Calculated properties

| formula | case | theory | computed min. direct gap [eV] | measured |
|---|---|---|---|---|
| HgSe | (110) film, about 9 Å thick | WC | 0.563 | - |
| lonsdaleite (C) | (0001) slab, 6.2 Å film, hydrogen-capped | HSE06@PBE | 3.369 | bulk C (diamond, Fd-3m): smallest direct gap 7.35 eV |